DFT results

## HgMg2CdTe4 in Cm
HSEsol results
remark: doubtful: it includes the strain energy of another functional's geometry
energy of mixing from HgCd3Te4 and HgMg3Te4 in the R3m structure: 0.593 meV/atom

## Hg2Mg5CdTe8 in Pm
HSEsol results
remark: doubtful: it includes the strain energy of another functional's geometry
energy of mixing from HgCd3Te4 and HgMg3Te4 in the R3m structure: 0.315 meV/atom